Computed values

With hybrid DFT (HSE06), we obtain for a (110)-oriented PdZn5 surface (Amm2) (4.6 Å slab) (remark: doubtful: it includes the strain energy of another functional's geometry) a surface energy σ of 0.80 J/m². Calculations on a (110)-oriented Sc2RuZn2 surface (I4/mmm) (9.1 Å slab) with BEEF-vdW yield a density of states N(E) averaged over approximately E_F ± 0.2 eV of 0.657 states/eV per atom. Calculations on Ca2MgAu4Ga3 (P-4m2) with DFT-LDA yield a density of states N(E) averaged over approximately E_F ± 0.4 eV of 0.457 states/eV per atom. Calculations on the (100) surface of CeS2 (cerium disulfide) (P4/nmm) (12.0 Å slab) with DFT (r2SCAN) yield an ionization potential of 6.60 eV.